Computed values

## tetragonal Sn5As4P (I4/mmm)
GGA-PBEsol results
calculated bandgap energy: 0.0 eV

## tetragonal Na3SbO4 (P4_122)
HISS results
calculated bandgap energy: 5.1 eV

## orthorhombic V2TaSi6 (C222), (001) face, 12.8-Å-thick slab
r2SCAN+SOC results
calculated bandgap energy: 0.0 eV

## monoclinic AlGaIn2Te4 (C2), (100) face, 10.5-Å-thick slab
HSE results
remark: doubtful: the cells may differ in a second way, such as a distortion that only some of them made, so their differences needn't come from the stated change
calculated bandgap energy: 0.7 eV

## monoclinic NaH2I (P2_1/m), freestanding sheet, 2L
rev-vdW-DF2 results
calculated bandgap energy: 4.4 eV

## tetragonal BiIn (P4_2/mnm)
BLYP results
calculated bandgap energy: 0.0 eV

## monoclinic Bi2La4AsN2 (C2/m)
HSE results
calculated bandgap energy: 0.0 eV

## tetragonal Ta4ZrC5 (I4/mmm), (110) face, 9.0-Å-thick slab
r2SCAN+SOC results
calculated bandgap energy: 0.0 eV

## tetragonal Ni2TiHfSi2 (P-4m2)
GW (G0W0@PBEsol) results
calculated bandgap energy: 1.1 eV

## MgMo4Ir5 (P4/mmm), (101) surface, 11.0 Å film
HSE results
calculated bandgap energy: 0.0 eV

## tetragonal TcKRb2O4 (I-4)
r²SCAN results
calculated bandgap energy: 1.1 eV

## rhombohedral LiNa5O6 (R32)
r2SCAN50 results
calculated bandgap energy: 7.4 eV

## tetragonal InPd2Mg (P4/mmm)
HSE12s results
calculated bandgap energy: 0.0 eV

## Cs6TeSO8F2 (F-43m)
GW (G0W0@r2SCAN) results
calculated bandgap energy: 5.9 eV

## orthorhombic WUC2 (Pnma)
SG4 results
calculated bandgap energy: 0.0 eV

## Al3Ga2Zr, (001)-cut slab, ~12 Å thick, indexed on the ordered crystal's axes, outermost Al replaced by Ge
HSE results
calculated bandgap energy: 0.0 eV

## monoclinic Zn3Ni2Hf2 (C2/m)
LDA results
calculated bandgap energy: 0.0 eV

## triclinic TiMgO3 (P-1), (100) face, 15.1-Å-thick slab
HSE results
calculated bandgap energy: 5.3 eV
experimental value: bulk TiMgO3 (R-3): band gap 3.7 eV (298 K)

## monoclinic K2SbBr5 (C2), (100) face, 11.8-Å-thick slab
HISS results
calculated bandgap energy: 3.4 eV

## Co, (0001)-cut slab, ≈10-Å-thick layer
HISS results
calculated bandgap energy: 0.0 eV

## Be2ZnTe3 (Cc), (010) surface, 6.1 Å film
HSE results
calculated bandgap energy: 2.2 eV

## monoclinic Bi3AsS3 (P2_1/m), (010) face, 4.1-Å-thick slab
HISS results
calculated bandgap energy: 1.6 eV

## tetragonal SnCdNa2Se4 (I-42m)
DD-RSH-CAM results
calculated bandgap energy: 2.6 eV

## rhombohedral Al2InBAs4 (R3m), (11-20) face, 7.9-Å-thick slab
LDA results
calculated bandgap energy: 0.9 eV

## monoclinic InSb3Se6 (P2_1/m), (010) face, 6.1-Å-thick slab
HSEsol results
remark: doubtful
calculated bandgap energy: 0.7 eV

## La2Pd6Al (P-3m1), (10-10) surface, 5.0 Å film
HSE12s results
calculated bandgap energy: 0.0 eV

## monoclinic NbTa11Se48I4 (P2)
GGA-PBEsol results
remark: doubtful: the cells may differ in a second way, such as a distortion that only some of them made, so their differences needn't come from the stated change
calculated bandgap energy: 0.3 eV

## monoclinic GaMg2Ba2 (C2/c), (001) face, 11.2-Å-thick slab
r²SCAN results
calculated bandgap energy: 0.0 eV

## rhombohedral PbBaI (R-3m), freestanding sheet, 2L
LDA results
calculated bandgap energy: 0.0 eV

## CaIrP, (100) film, about 8 Å thick (on the ordered crystal's own axes), with Sr for the outermost Ca
HSE results
calculated bandgap energy: 0.0 eV

## TiPt2Cu (I4/mmm), (100) surface, 3.9 Å film
LDA results
calculated bandgap energy: 0.0 eV

## orthorhombic GaZn2NO2 (Cmc2_1), (100) face, 14.4-Å-thick slab
LDA results
calculated bandgap energy: 1.3 eV